Simulation summary

[r²SCAN-L] rhombohedral Bi3InTe6 (R3m, No. 160): theoretical minimum direct band gap = 0.784 eV
[HSE] triclinic SrNS4 (P-1, No. 2): theoretical minimum direct band gap = 1.349 eV
[r²SCAN] KNiO6I (P312): theoretical minimum direct band gap = 1.696 eV
[HSE] monoclinic SrBiO3 (C2/m, No. 12): theoretical minimum direct band gap = 1.861 eV, median photon energy of the optical transitions = 5.345 eV